At the r2SCAN+rVV10 with PBEsol's Born charges and ε∞ level, rutile TiO2 ((101) film strained 25% of the way to the lattice of IrO2, space group P21/c, the ideal rutile cell's axes, single domain at 0 K and fixed strain) (remark: this method missed its lab check; functionals disagree over twofold along one direction; undoped rutile TiO2 comes out much too soft) shows a ⟨εs⟩ of 300, a static k value in the film thickness direction of 371, a static dielectric constant along a of 267, a static dielectric tensor component εbb of 234 and a static dielectric tensor component εcc of 398.

According to HSE06-D3//r2SCAN+rVV10, AlMe2(OiPr) adsorbed on Si(100)-(2×1), with one H on each dimer atom (coverage 0.85 per nm², reacted: its O on 1 Si, its Al on 1 Si, inserted into a surface bond, and in the surface 1 Si-Si bond opened) (remark: not checked against measurements; counts from the monomer, though the vapour can be largely dimers; other products may be lower) has a reactive chemisorption energy, gas-phase reference (negative = exothermic) of -1.14 eV.

According to scalar-relativistic PBE0, an isolated pair of neutral Ne and I atoms (lowest electronic state found, relative to the separate atoms) (remark: not checked against measurements) has an interaction energy at a separation of 0.2 Å of 9507.0 eV, an interaction energy at a separation of 0.25 Å of 5857.5 eV, an interaction energy at a separation of 0.3 Å of 3883.3 eV, an interaction energy at a separation of 0.35 Å of 2711.4 eV, an interaction energy at a separation of 0.4 Å of 1935.7 eV and an interaction energy at a separation of 0.45 Å of 1398.4 eV.

At the rev-vdW-DF2 level, P_Se in free-standing monolayer Janus 2H-WSSe (remark: a carrier spreads over the cell; such values missed their lab check) shows a (0/1-) thermodynamic transition level above the valence band edge of 0.45 eV, a (0/1-) thermodynamic transition level below the conduction band edge of 1.29 eV and an absolute (0/-1) transition level (vacuum level = 0) of -5.19 eV.

According to RPBE//rev-vdW-DF2, decomposition of adsorbed Al(C₂H₅)₃ to adsorbed Al(C₂H₅)₂ and adsorbed C₂H₅ on Al/Ni-terminated NiAl(110) has a transition-state energy referenced to the vapour-phase reactant of 0.42 eV.

At the RPBE + harmonic transition-state theory on rescaled rev-vdW-DF2 geometries and vibrations level, inward diffusion of N at the Si-terminated hexagonal MoSi2(10-11) surface (starting at the energetically preferred surface site and ending at the preferred site in the first 2.15 Å below the surface, 1.4 N atoms/nm²) (remark: not checked against measurements) shows a log₁₀[k(200 °C)/s⁻¹] of -0.8, a log₁₀[k(300 °C)/s⁻¹] of 1.6 and a log₁₀[k(400 °C)/s⁻¹] of 3.3.

At the DFT (LDA) level, (La, Nb)-codoped t-HfO₂ (P42/nmc) with dopants on 3.12% and 3.12% of cation sites, respectively (fully relaxed Hf₃₀LaNbO₆₄ supercell, one special quasi-random structure) (remark: not checked against measurements; the tetragonal cell is distorted, and is tetragonal only on average) shows a shortest cell edge in the pseudocubic setting of 5.027 angstrom, an intermediate edge length of the pseudocubic cell of 5.047 angstrom and a longest pseudocubic lattice constant of 5.151 angstrom.

At the DFT-r2SCAN level, a free-standing 1.09 nm thick (110) film of Ir (space group Fm-3m) (8 atomic layers, with 9.5 O atoms/nm² adsorbed in an ordered layer on the top face) shows an adsorbate height h_O measured from the film's topmost atom of 1.38 angstrom and a minimum distance between adsorbed O and its nearest Ir neighbor of 1.94 angstrom.

According to rev-vdW-DF2//r2SCAN+rVV10, the reaction OH* + Si(nBu)(OH)3 → C4H11O3Si* + H2O (Si(nBu)(OH)3 = butyltrihydroxysilane) on a-Al₂O₃ (7.2 OH/nm²) (cell footprint 1.11 nm²) (remark: not checked against measurements; one patch of a glass that a learned potential made; the slab has a lower form) has an E(adsorbed products) − E(separated reactants) of -1.11 eV, a ΔE, separated reactants → separated products of -0.24 eV and a desorption energy of the gaseous by-product of 0.87 eV.

According to a mean-field microkinetic model on r2SCAN+rVV10//rev-vdW-DF2 (worse than guessing on published processes), RuAl grown by thermal ALD on Al-terminated RuAl(100) with sequential pulses of RuO₄ and then Al(CH₃CH(CH₂)CH₃)3 (doses: 10 Pa for 2 s then 100 Pa for 10 s, with 5 s purges) (remark: this model missed its lab check; saturation is unsure, as dense layers rebuild the surface; no growth of RuAl, with solid Al2O3 favoured; that may be false, as this functional puts deposition too far uphill; the co-reactant alone keeps depositing its own metal; not yet steady) has a net Al deposition per ALD cycle at 100 °C of 0.00 atoms/nm² and a net Ru deposition per ALD cycle at 100 °C of 0.00 atoms/nm².

At the RPBE ΔSCF on r2SCAN+rVV10 geometries level, a C atom (in C10H14CuO4; bonded to O and 2 C, and to Mo of the surface; one of 2 alike) of the adsorbed product of the step Cu(acac)2 → Cu(acac)* + acac* on bare Mo(110) (coverage 0.89 per nm²) (remark: not checked against measurements; the product may have lower forms) shows a C 1s binding energy shift relative to C bonded to 4 H in gas-phase CH₄, with the work function of the adsorbate-free surface added of -0.47 eV.

At the rev-vdW-DF2 level, Hf in place of one Rh atom 2.2 Å below the stepped Rh(211) surface (remark: this method missed its lab check on pure metals) shows a ΔE_sub (Hf from Hf(s), Rh to Rh(s)) of -2.81 eV and an energy of segregation from the corresponding site 4.5 Å deep to this site (negative if favorable) of -0.55 eV.

According to scalar-relativistic PBE0, a two-atom system of uncharged Y and In in free space (lowest electronic state found, relative to the separated-atom limit) (remark: not checked against measurements) has an interaction energy at a separation of 0.7 Å of 958.1 eV, an interaction energy at a separation of 0.8 Å of 574.0 eV, an interaction energy at a separation of 0.9 Å of 351.4 eV, an interaction energy at a separation of 1 Å of 223.6 eV, an interaction energy at a separation of 1.1 Å of 147.3 eV and an interaction energy at a separation of 1.2 Å of 99.38 eV.

According to scalar-relativistic MP2, a two-atom system of uncharged B and Nb in free space (lowest electronic state found, relative to the separated-atom limit) (remark: not checked against measurements) has an interaction energy at a separation of 0.9 Å of 56.87 eV, an interaction energy at a separation of 1 Å of 33.75 eV, an interaction energy at a separation of 1.1 Å of 19.39 eV, an interaction energy at a separation of 1.2 Å of 10.50 eV, an interaction energy at a separation of 1.3 Å of 4.535 eV and an interaction energy at a separation of 1.4 Å of 0.858 eV.

According to PBE0-D3(BJ)//ωB97X-D3(BJ), gaseous MoI (name: molybdenum monoiodide) (remark: not checked against measurements) has an electron affinity (adiabatic) of 1.40 eV.

At the CCSD(T)//PBE0-D3(BJ) level, the gas-phase reaction Co(MeCp)(CO)2 + NH3 → Co(NH2)(CO)2 + MeCpH (remark: not checked against measurements; a ground state's spin is unsure; a large T1 diagnostic) shows a ΔH(298 K) of reaction of 247.7 kJ mol⁻¹.

According to DFT-r2SCAN, antipolar Pbca-Hf₀.₅Zr₀.₅O₂ with 3.12% of the host cations replaced by zinc and 1.56% of the oxygen sites left vacant to compensate (fully relaxed Zr₁₆Hf₁₅ZnO₆₃ supercell, one special quasi-random structure) (remark: not checked against measurements) has a shortest cell edge in the pseudocubic setting of 5.024 angstrom, an intermediate edge length of the pseudocubic cell of 5.092 angstrom and a longest pseudocubic lattice constant of 5.243 angstrom.

At the LAK on r2SCAN geometries level, an O atom (bonded to 2 In, 1 Ga and 1 Zn; 3.22 Å from the defect) at interstitial H (charge -1; as H on metal; nearest metals Zn at 1.7 Å, In at 2.0 Å, In at 3.0 Å, Zn at 3.1 Å and In at 3.5 Å) in In-Ga-Zn oxide (amorphous, 5:1:3 metal atomic ratio) (remark: such values missed their lab check; a learned potential made the glass; usually not the lowest form at this charge) shows a NQCC C_Q for ¹⁷O of 1.84 MHz.

According to harmonic transition-state theory on rev-vdW-DF2, Al(N(CH₃)₂)3Cl* → Al(N(CH₃)₂)2Cl* + N(CH₃)₂* on the Al/Sc-terminated Al₃Sc(111) surface (remark: this method missed its lab check on barriers) has a log₁₀ of the forward rate constant kf (s⁻¹) at 200 °C of 7.4, a log₁₀ of the forward rate constant kf (s⁻¹) at 300 °C of 8.5, a log₁₀ of the forward rate constant kf (s⁻¹) at 400 °C of 9.3 and a log10 of the reverse rate coefficient in s⁻¹ per surface site at 300 °C, for unit coverages of the reacting species of 6.0.

According to transition-state theory on HSE06-D3(BJ)//r2SCAN+rVV10, the reaction WCl5 → WCl4* + Cl* (with one of the surface's O pulled off it and onto the W, so that the unit has no bond to the surface) on Cu₂O(100) with a bridging OH density of 5.6 nm⁻², as a model of the native oxide on Cu (cell footprint 1.43 nm², gas pressure set to 10 Pa) (remark: r2SCAN+rVV10 missed its lab check on sticking probabilities; a lower path may exist; a lower, reacted state exists; an electron probably moves on adsorption; includes a rearrangement of the surface; its electronic state is in doubt; other bonds change too; the product can fall back, so it assumes a further step that takes 1 s) has a base-10 logarithm of the per-site net rate in s⁻¹ at 150 °C, assuming no competing reactions of 4.1, a base-10 logarithm of the per-site net rate in s⁻¹ at 250 °C, assuming no competing reactions of 4.1, a base-10 logarithm of the per-site net rate in s⁻¹ at 350 °C, assuming no competing reactions of 4.0 and a base-10 logarithm of the per-site net rate in s⁻¹ at 450 °C, assuming no competing reactions of 3.9.

According to transition-state theory with Eckart tunneling on PBE0-D3(BJ)//ωB97X-D3(BJ), the gas-phase formation of SiHCl₂I and H₂ from SiH₂Cl₂ and HI by protonolysis (remark: the same calculation in ωB97M-V missed its lab check on rates) has a log₁₀[k∞(100 °C)/(cm³ molec⁻¹ s⁻¹)] of -32.2, a log₁₀[k∞(200 °C)/(cm³ molec⁻¹ s⁻¹)] of -28.1, a log₁₀[k∞(300 °C)/(cm³ molec⁻¹ s⁻¹)] of -25.4 and a log₁₀[k∞(400 °C)/(cm³ molec⁻¹ s⁻¹)] of -23.4.

At the PBEsol + Boltzmann transport with a constant relaxation time level, tetragonal Pd₂Be intermetallic (space group I4/mmm, no. 139) (DFT-r2SCAN optimised crystal structure) (remark: the same calculation in r2SCAN missed its lab check on Hall coefficients for a constant mean free path; a component's sign depends on the scattering that is assumed) shows a weak-field ordinary Hall coefficient at 295 K with the magnetic field along the a axis of -0.676 ×10⁻¹⁰ m³/C, an ordinary part of the weak-field Hall coefficient at 295 K for H//c (RH < 0 if electron-like) of 0.048 ×10⁻¹⁰ m³/C and a direction-averaged ordinary low-field Hall coefficient RH at 295 K (negative for electrons) of -0.435 ×10⁻¹⁰ m³/C.

At the r2SCAN ΔSCF level, N on O's site next to a vacancy of O in cubic Sc2O3 (space group Ia-3) (charge -1, atom: N with 4 Sc at 2.05 to 2.10 Å, part of the defect) (remark: such values missed their lab check) shows a N 1s core-level shift with respect to N_O in the -1 charge state of 0.01 eV, an initial-state contribution to the N 1s core-level shift relative to substitutional N on the O site in charge state -1 of 0.07 eV and a core-hole screening contribution to the N 1s binding-energy shift with respect to substitutional N_O with charge -1 of -0.06 eV.

According to DFT-HSE06, an O vacancy (charge +1; the missing O was bonded to 3 In; nearest metals In at 1.7 Å, In at 2.1 Å, In at 2.7 Å, In at 3.0 Å and In at 3.5 Å) in amorphous In-Ga-Zn oxide (In:Ga:Zn = 10:1:1) (remark: not checked against measurements; a learned potential made the glass; the structure isn't a minimum in HSE06) has an excess energy over the mean of the next higher and next lower charge states (positive means never the ground state) of 0.87 eV.